Computed values

Q: What does r²SCAN give for purple plague (AuAl2) [Fm-3m] (r2SCAN structure)?
A: The average carrier speed at the Fermi level is 12.4 ×10⁵ m/s.

Task: estimate the r²SCAN result for La3Os [Pnma] (r2SCAN structure, axes c < a < b).
Answer: average carrier speed at the Fermi level 1.94 ×10⁵ m/s

Q: What does r2SCAN + SOC give for Heusler ScPd2Sn [Fm-3m] (r²SCAN geometry)?
A: The average carrier speed at the Fermi level is 5.78 ×10⁵ m/s.

Q: What does r2SCAN + SOC give for orthorhombic NaTl [Cmcm] (r²SCAN geometry, cell setting with c < b < a)?
A: The average carrier speed at the Fermi level is 6.08 ×10⁵ m/s.

Task: estimate the r²SCAN result for RuSb [Pnma] (r2SCAN structure, axes b < a < c).
Answer: average carrier speed at the Fermi level 3.65 ×10⁵ m/s

Task: estimate the GGA-PBEsol result for hexagonal MgAuGa [P-62m] (r²SCAN geometry).
Answer: average carrier speed at the Fermi level 9.70 ×10⁵ m/s

Task: estimate the GGA-PBEsol result for hexagonal Zr5Sb4 [P63/mcm] (r²SCAN geometry).
Answer: average carrier speed at the Fermi level 3.55 ×10⁵ m/s

Task: estimate the LAK result for cubic AgAuZn2 [Fm-3m] (r²SCAN geometry).
Answer: average carrier speed at the Fermi level 15.1 ×10⁵ m/s